First-principles data

Sc₆Co₂In (space group Immm) by r²SCAN → net magnetization 0.01 μ_B/atom
LaLuPt (space group P4/nmm) by r2SCAN+D4 → net magnetization 0.00 μ_B/atom
Tl2CuAsO4 (space group P21) by r2SCAN+U+rVV10 → net magnetization 0.00 μ_B/atom
Al₆C₃N₂ (space group R3̄m) by r²SCAN → net magnetization 0.00 μ_B/atom
La3ScO6 (space group R-3) by r²SCAN → net magnetization 0.00 μ_B/atom
Rb₂AgScCl₆ (space group Fm3̄m) by r²SCAN → net magnetization 0.00 μ_B/atom
Ce₃IrI₃ (space group I4₁32) by r²SCAN → net magnetization 0.36 μ_B/atom
marcasite-type RuAs2 (space group Pnnm) by r²SCAN → net magnetization 0.00 μ_B/atom
YMoB₄ (space group Pbam) by HSE → net magnetization 0.00 μ_B/atom
Hf₂MnCo₅B₂ (space group P4/mbm) by r²SCAN (remark: the magnetic order is undecided) → net magnetization 0.55 μ_B/atom
BaIn2Ge2 (space group P-3m1) by r²SCAN → net magnetization 0.00 μ_B/atom
Y₂GeO₅ (space group C2/c) by r2SCAN+rVV10 → net magnetization 0.00 μ_B/atom